Al$_3$InSb$_4$ (#215) was studied in PET-OMAD-S (machine-learned potential), where its Vickers hardness (empirical estimate) equals 3.989 GPa, its longitudinal speed of sound in a polycrystal equals 4.235 km/s, its transverse speed of sound in a polycrystal equals 2.378 km/s and its elastic Debye temperature equals 252.6 K.
Al4As3P (P-43m) was studied in GGA-PBEsol, where its Vickers hardness (empirical estimate) equals 6.187 GPa, its longitudinal speed of sound in a polycrystal equals 6.205 km/s, its transverse speed of sound in a polycrystal equals 3.477 km/s and its elastic Debye temperature equals 409.5 K.
Within SevenNet-0 (machine-learned potential), zinc blende AlN is found to have a Vickers hardness (empirical estimate) of 14.69 GPa, a longitudinal speed of sound in a polycrystal of 10.18 km/s, a transverse speed of sound in a polycrystal of 5.518 km/s and an elastic Debye temperature of 833.2 K. In experiments on AlN (P63mc), the Vickers hardness is 12.01 GPa (approximate value) and the longitudinal speed of sound is 11350 m/s. In experiments on AlN (wurtzite, P63mc), the transverse speed of sound is 6.333 km/s and the Debye temperature is 1150 K.